1. K2H2C(CO3) in Cmcm: r²SCAN+rVV10 density 2.02 g/cm³, energy above competing phases 60 meV/atom, cohesive energy 4.70 eV/atom
2. sodium diselenide in P63/mmc: r²SCAN+rVV10 density 3.45 g/cm³, energy above competing phases -13 meV/atom, cohesive energy 2.91 eV/atom [lab value: density 3.35 g/cm³ (Li2O2 type)]
3. Ba6C13Ca6MgO39 in R3: DFT-r2SCAN density 3.71 g/cm³, energy above competing phases 2 meV/atom, cohesive energy 6.06 eV/atom [lab value: Ba6C13Ca6MgO39 (benstonite, R-3): density 3.695 g/cm³ (calculated from X-ray cell)]
4. Ni6O7 in P-3m1: r²SCAN+U density 6.44 g/cm³
5. Be17Ce2 in R-3m: DFT-r2SCAN density 3.58 g/cm³, energy above competing phases 82 meV/atom, cohesive energy 3.89 eV/atom, states at Fermi level 0.31 per eV per atom
6. Zr7WB16 in R-3m: DFT-r2SCAN density 6.80 g/cm³, energy above competing phases 14 meV/atom, cohesive energy 7.08 eV/atom, states at Fermi level 0.12 per eV per atom
7. P3Pt5Sr in Cmcm: DFT-r2SCAN density 12.27 g/cm³, energy above competing phases 133 meV/atom, cohesive energy 5.18 eV/atom, states at Fermi level 0.40 per eV per atom
8. Co3PdTe4 in P-42m: r²SCAN+rVV10 density 7.29 g/cm³, energy above competing phases 156 meV/atom, cohesive energy 3.73 eV/atom, states at Fermi level 0.67 per eV per atom
9. CrB-type RhTh: DFT-r2SCAN density 11.99 g/cm³, energy above competing phases -131 meV/atom, cohesive energy 6.69 eV/atom, states at Fermi level 0.58 per eV per atom
10. TaNiPd in P4/nmm: OFR2 density 13.46 g/cm³, states at Fermi level 0.41 per eV per atom
11. In3Pd4Sc in Im-3m: DFT-r2SCAN density 9.66 g/cm³, energy above competing phases 46 meV/atom, cohesive energy 4.13 eV/atom, states at Fermi level 0.45 per eV per atom
12. In8Ge7O24(CO4) in P1: revTPSS density 5.60 g/cm³